DFT results

formula	space group	system	theory	remark	result
monoclinic Zr6C3O2(110) surface	#12	4.7 Å slab	r²SCAN	-	avg. NN distance rNN 2.164 angstrom; slab thickness between the outermost nuclei 3.567 angstrom; min. internuclear distance 2.125 angstrom
LaRuGe3	I4mm	(100) surface, 6.6 Å film	SG4	-	theoretical energy band gap 0.00 eV
rhombohedral AlIn4PSb4	#160	V_Sb[0] center (site 3 of 4), 30-atom simulation cell	LDA	-	density of states within about 0.4 eV of the Fermi energy 0.158 states/eV per atom
Ti4Cu3Ag3	Amm2	-	r²SCAN	not the ground state	net magnetization 0.32 μB per atom
tetragonal Pt2LuSi2	#129	Hf_Lu center, 1-in-8 replacement	PBEsol	-	ΔE_sub 1.11 eV
triclinic In2SbAsS6Se2	#1	-	HSE06	-	E_f -0.28 eV per atom
delafossite AgYbO2	-	H_i[0] center, 28-atom simulation cell	r2SCAN+D3(BJ)	-	density of states within about 0.4 eV of the Fermi energy 2.331 states/eV per atom
ZnWO4	P21/c	-	HISS	-	theoretical minimum vertical band gap 2.743 eV